First-principles data

AuAl2 (Fm-3m, No. 225), interstitial Cl (Cl_i), most stable site, Cl taken from Cl2 gas / PBEsol on rescaled r2SCAN geometries (remark: not checked against measurements) / solution energy (without zero-point energy) 2.20 eV / solution energy (with zero-point energy from r2SCAN) 2.21 eV
isolated neutral Ne–Ir atom pair, lowest electronic state found, relative to the separate atoms / scalar-relativistic r2SCAN (remark: not checked against measurements; lacks spin-orbit coupling, which matters here) / interaction energy (1.5 Å apart) 8.089 eV / interaction energy (1.6 Å apart) 5.134 eV / interaction energy (1.8 Å apart) 2.411 eV / interaction energy (2 Å apart) 1.079 eV / interaction energy (2.2 Å apart) 0.467 eV / interaction energy (2.4 Å apart) 0.202 eV
Al (Fm-3m), H-N pair (interstitial H and interstitial N), 108-site supercell / r2SCAN meta-GGA (remark: not checked against measurements) / binding energy (of the most stable configuration found, positive if they attract) 0.176 eV
a free-standing (001) film of 8 cation layers cut from polar orthorhombic (Pca21) Hf0.5Zr0.5O2, polar axis c, Hf and Zr in alternate planes, with 2 H2O taken up on each face and 1 × (H⁺ taken off on the positive face and H⁺ added on the negative face) per 26 Å² cell / r2SCAN+rVV10 (remark: not checked against measurements) / change from the bulk in the spacing between cation layers 1 and 2 (counted from the polarization's positive face) -0.2 % / change from the bulk in the spacing between cation layers 2 and 3 (counted from the polarization's positive face) -0.5 % / change from the bulk in the spacing between cation layers 3 and 4 (counted from the polarization's positive face) -0.1 % / change from the bulk in the spacing between cation layers 4 and 5 (counted from the polarization's positive face) -0.1 % / change from the bulk in the spacing between cation layers 5 and 6 (counted from the polarization's positive face) -0.1 % / change from the bulk in the spacing between cation layers 6 and 7 (counted from the polarization's positive face) 0.2 %
Mo (110), bare, reaction Mo(CO)6 → Mo(CO)5* + CO* at a full inhibitor layer of methanethiol (bound by MeSH → CH3S* + ½ H2; 7.8 per nm²), 1.54 nm² cell, gas at 10 Pa / transition-state theory on optB88-vdW//r2SCAN+rVV10 (remark: not checked against measurements; from a constrained structure, not a true saddle; with estimated vibrations) / Arrhenius activation energy of the reaction from the adsorbed state (250 °C) 1.01 eV / log10 of the rate constant of the reaction from the adsorbed state in s⁻¹ (250 °C) -0.8 / log10 of the reverse rate constant in s⁻¹ (250 °C) 9.0 / log10 of the forward rate per site in s⁻¹, ignoring the reverse reaction (250 °C) -8.9
gas-phase reaction GeMeCl3 → GeMeCl2 + Cl / CCSD(T)//PBE0-D3(BJ) / bond dissociation enthalpy at 298 K 392.6 kJ/mol
Ir at an Ru site in a-Ru50Ta50, mean over sites / PBEsol on r2SCAN geometries (remark: not checked against measurements; a learned potential made the glass; only 2 sites gave a value) / substitution energy (against bulk Ir and bulk Ru) -0.63 eV
CH3N(C)CH2CNCH on Co(0001) / RPBE//rev-vdW-DF2 (remark: the same calculation in rev-vdW-DF2 missed its lab check) / formation energy (against CH4(g), NH3(g) and H2(g)) 9.10 eV
Si(100)-(2×1):Cl with one Cl per dimer atom, etch step (*O)(*Si)(*SiCl)SiCl + Cl2(g) → (*O)(*Si)SiCl2 + *SiCl2 (Cl2 breaking the Si-Si dimer bond; O inserted in one of its back bonds), 1.18 nm² cell / r2SCAN+rVV10 (remark: the molecule's second half may instead land elsewhere or escape) / zero-point correction to the reaction energy (from the separated reactants to the product) 0.05 eV
O2 on Cl-terminated Si0.5Ge0.5(100)-(2×1), with one Cl per dimer atom, coverage 0.82 per nm², reacted: split into 2 × O (on Si), 1 O-O bond opened / HSE06-D3//r2SCAN+rVV10 (remark: not checked against measurements; one random arrangement of the alloy; other products may be lower) / reactive adsorption energy from the gas (negative if exothermic) -7.19 eV
boundary in a bicrystal of WC-type TaN twinned on (11-23) / r2SCAN meta-GGA / shortest N-N distance 2.62 Å / shortest N-Ta distance 1.95 Å / shortest Ta-Ta distance 2.83 Å
the gas-phase dissociative ionization e⁻ + Si(OEt) → Si⁺ + OEt + 2 e⁻ / B2GP-PLYP-D3(BJ)//ωB97X-D3(BJ) (remark: not checked against measurements; a structure keeps a stray imaginary mode) / thermochemical threshold energy at 0 K 12.55 eV
monoclinic HfO2, interstitial Ta (Ta_i), net spin 0 μB at charge +1 and 1 μB at charge 0 / r2SCAN meta-GGA (remark: the host also self-traps holes; such energies were too low in their lab check) / vertical emission energy if radiative (hole capture at charge 0) 3.04 eV
NbAu2 (P6/mmm) / HSE06 hybrid DFT (remark: not checked against measurements; the lattice has imaginary phonons at 295 K in one or more functionals) / product ρλ of resistivity and mean free path (constant mean free path, along a) 36.0 ×10⁻¹⁶ Ω m² / product ρλ of resistivity and mean free path (constant mean free path, along c) 9.42 ×10⁻¹⁶ Ω m² / product ρλ of resistivity and mean free path (constant mean free path, averaged over directions) 18.6 ×10⁻¹⁶ Ω m²
reaction of the OH⁻ anion with GeH(OH)2–SiH3 (model compound for SiGe) that cleaves the Ge–Si linkage in water, 3 further explicit waters, etchant at 1 mol/L, associative path / r2SCAN-D4/SMD//B3LYP-D4 (remark: this method missed its lab check; the change with temperature is unreliable; ωB97M-V's barriers for Ge and SiGe are far above those from measured etch rates) / log10 of the Eyring rate per bond in s⁻¹ (80 °C, 1 mol/L of etchant) -0.4
anation of aqueous [SnF2(H2O)] by F⁻ to give [SnF3]⁻ and H2O / ωB97M-V/SMD//B3LYP-D4 with 12 explicit outer waters (remark: this method missed its lab check; the method's mean absolute error on like measurements is 1.8 log units) / log10 of the binding constant at 25 °C 1.9 / standard Gibbs energy of reaction at 25 °C -10.6 kJ/mol
a-In-Zn-O (cation ratio In:Zn = 1:1), O atom (bonded to 2 In and 1 Zn; 3.35 Å from the defect) at interstitial H (charge -1; as H on metal; nearest metals Zn at 1.7 Å, In at 1.8 Å, In at 3.1 Å, Zn at 3.1 Å and In at 3.3 Å) / r2SCAN meta-GGA (remark: such values missed their lab check; a learned potential made the glass; usually not the lowest form at this charge; includes a lasting rearrangement of the glass) / quadrupole coupling C_Q of ¹⁷O 4.88 MHz / field-gradient asymmetry η 0.66
an adlayer of (CH3)3CN on Si-terminated tetragonal MoSi2(112), 1.65 nm² cell / optB88-vdW//rev-vdW-DF2 (remark: not checked against measurements) / mean formation energy per adsorbate (0.6 per nm², against CH4(g), NH3(g) and H2(g)) 1.60 eV / mean formation energy per adsorbate (1.2 per nm², against CH4(g), NH3(g) and H2(g)) 1.59 eV / mean formation energy per adsorbate (1.8 per nm², against CH4(g), NH3(g) and H2(g)) 1.65 eV / mean formation energy per adsorbate (2.4 per nm², against CH4(g), NH3(g) and H2(g)) 1.66 eV / mean formation energy per adsorbate (3.0 per nm², against CH4(g), NH3(g) and H2(g)) 1.91 eV / mean formation energy per adsorbate (3.6 per nm², against CH4(g), NH3(g) and H2(g)) 2.14 eV
reactant complex of the gas-phase oxidative addition CoCp(CO) + NH3 → CoH(NH2)Cp(CO), triplet / ωB97X-D3(BJ) / N-H distance (bond that the reaction breaks) 1.01 Å / N-H Mayer bond order (bond that the reaction breaks) 0.98 / Co-N distance (bond that the reaction forms) 2.20 Å / Co-N Mayer bond order (bond that the reaction forms) 0.28 / Co-H distance (bond that the reaction forms) 2.67 Å / Co-H Mayer bond order (bond that the reaction forms) 0.00
reaction Ru(PhEt)(chd)* → Ru(cyclo[C(CHCH3)CHCHCHCHCH])(chd)* + H* on Ru(0001) precovered with 5.0 O per nm², 1.59 nm² cell, PhEt: ethylbenzene, chd: 1,3-cyclohexadiene / harmonic transition-state theory on rev-vdW-DF2 (remark: this method missed its lab check on clean surfaces' barriers; may be too fast, as any rise to the separated fragments isn't counted) / log10 of the forward rate constant in s⁻¹ (200 °C) 9.5 / log10 of the forward rate constant in s⁻¹ (300 °C) 10.1 / log10 of the forward rate constant in s⁻¹ (400 °C) 10.5
gaseous CoI3⁺, quartet, rearranged, cation of: cobalt triiodide / ωB97X-D3(BJ) / zero-point energy 0.053 eV
extra Co atom in hydrogenated amorphous silicon carbide (SiC:H) with 42% H, charge +2, Fermi level at mid-gap, mean over cells' lowest sites / PBEsol on r2SCAN geometries (remark: not checked against measurements; the glass is a bond-switching model; charge or spin leaves the guest in some cells; this method may prefer other sites) / solution energy (against bulk Co) 3.96 eV / solution energy (against a free Co atom) -1.86 eV
amorphous Si3N4 with 4.3×10¹⁴ cm⁻² NH2 and 4.3×10¹⁴ cm⁻² NH, reaction N-H* + Hf(NMe2)4 → N-Hf(NMe2)3* + HNMe2 (Hf(NMe2)4 = tetrakis(dimethylamido)hafnium) at a full inhibitor layer of butyltrihydroxysilane (bound by Si(nBu)(OH)3 + NH2* → SiC4H11O3* + NH3; 3.4 per nm²), less one molecule per cell,, 1.16 nm² cell / optB88-vdW//r2SCAN+rVV10 (remark: not checked against measurements; an unconfirmed saddle; its edge-sharing tetrahedra may be unusually reactive; one patch of a glass that a learned potential made; the reference layer relaxed to a lower form; the slab has a lower form) / transition-state energy (relative to the separated reactants) 0.00 eV / activation barrier (from the adsorbed state) 1.67 eV / shift of the transition-state energy by the inhibitor (inhibited less uninhibited surface, each at its best site) 0.94 eV
alpha-GaN, La atom occupying a Ga lattice site (LaGa), neutral, 1e20 defects/cm³ / HSE06 (partly with r2SCAN force constants) + T-matrix and Boltzmann transport (remark: the same calculation in r2SCAN missed its lab check; from a small supercell, whose images affect the defect strongly) / mean phonon-defect scattering rate from the mass change alone (1 THz) 0.046 ns⁻¹ / mean phonon-defect scattering rate from the mass change alone (1.5 THz) 0.27 ns⁻¹ / mean phonon-defect scattering rate from the mass change alone (2 THz) 1.0 ns⁻¹ / mean phonon-defect scattering rate from the mass change alone (3 THz) 12 ns⁻¹ / mean phonon-defect scattering rate from the mass change alone (4 THz) 75 ns⁻¹ / mean phonon-defect scattering rate from the mass change alone (6 THz) 27 ns⁻¹